* NbSbSi (P4/nmm), (100) surface, slab: large: DFT-r2SCAN meta-GGA (r2SCAN) adsorption energy for *O -1.041 eV
* Fe4Ni3 (P-1), (221) surface: DFT-r2SCAN meta-GGA (r2SCAN) adsorption energy for *O -1.067 eV
* CoNiScSn (F$\bar{4}$3m), (110) surface: DFT-r2SCAN meta-GGA (r2SCAN) adsorption energy for *O -2.143 eV
* β-CoGa, (110) surface: DFT-r2SCAN meta-GGA (r2SCAN) adsorption energy for *O 0.06 eV, meta-GGA (r2SCAN) adsorption energy for *N 0.24 eV, r2SCAN adsorption energy of N relative to that of O 0.178 eV
* Ti3Cu3O (Fd-3m), (111) surface: DFT-r2SCAN meta-GGA (r2SCAN) adsorption energy for *O -3.53 eV, r2SCAN E$_{ad}$(OOH) 1.59 eV, difference in adsorption energy (O minus OOH) at the r2SCAN level -5.12 eV
* Ge$_6$Mn$_6$Ti (P6/mmm), (0001) surface: DFT-r2SCAN meta-GGA (r2SCAN) adsorption energy for *O -0.43 eV, meta-GGA (r2SCAN) adsorption energy for *N -0.35 eV, r2SCAN adsorption energy of N relative to that of O 0.084 eV
* Fe$_3$Y (P6$_3$/mmc), (0001) surface: DFT-r2SCAN meta-GGA (r2SCAN) adsorption energy for *O -1.881 eV
* Mo$_2$NiSb (C2/m), (110) surface: DFT-r2SCAN meta-GGA (r2SCAN) adsorption energy for *O -0.78 eV